| Crystal | Space group | Theory | Remark | Formation energy [eV/atom] |
|---|---|---|---|---|
| Ag3 In2 Ni1 | P2/m | hybrid DFT (HSE06) | - | -0.03 |
| InPO₄ (indium orthophosphate) | I4̄ | MACE-MPA-0 (machine-learned potential) | - | -2.15 |
| Au1 Cu1 Mg1 Sn1 | F4̄3m | PET-OMat-S (machine-learned potential) | - | -0.16 |
| Al1 F6 La1 | Fm3̄m | DFT-PBEsol | - | -3.84 |
| Cu1 Ir1 W2 | Cmmm | BEEF-vdW | doubtful: it includes the strain energy of another functional's geometry | 0.11 |
| Ga1 Pd5 | P6̄2m | PET-MAD-S 1.6 (machine-learned potential) | - | -0.32 |
| Ba4MgZn3Al2 | Cm | hybrid DFT (HSE06) | - | -0.18 |
| As1 Bi6 La3 Sb2 | C2/m | hybrid DFT (HSE06) | - | -0.63 |
| SrAl2C2 | P-3m1 | DFT (LDA) | - | -0.16 |
| Al3BiSb2O6 | C2/m | DFT (r2SCAN) | - | -2.05 |
| La1 Mg4 Zn3 | P4/mmm | r2SCAN+SOC | - | -0.15 |
| Mo3 N4 Zr3 | R32 | r2SCAN+SOC | - | -0.96 |